DFT results

With r²SCAN ΔSCF on r²SCAN+rVV10 geometries, we obtain for a surface Zr atom (bonded to 6 O; 1.3 Å below the adsorbate-free surface's top heavy atom) beside intact adsorbed GaMe3 on OH-terminated m-ZrO2(-111) (4.5 bridging OH nm⁻²) (coverage 0.75 per nm²) (remark: its lab check passed, but had no case like this; a bond of the surface opens; less sure for a transition metal in a compound) an initial-state part of the Zr 3d5/2 shift (relative to the substrate's own line) of 0.32 eV.